[HSE06] alpha-Al2O3 (R-3c, No. 167), Zr_Al-Y_Al associate, charge 0, spin 1/2, about C3 symmetry, nucleus: Zr with 6 O at 2.05 to 2.16 Å, part of the defect and with the most spin: spin-up minus spin-down electron count in the atom's Voronoi cell = 0.604 electrons, s contribution to the site's PAW-sphere spin magnetisation = 0.056 electrons, p-projected spin magnetization within the atom's PAW sphere = -0.003 electrons, d-projected spin magnetization within the atom's PAW sphere = 0.465 electrons, atomic f spin population ρ_f (PAW sphere) = 0.001 electrons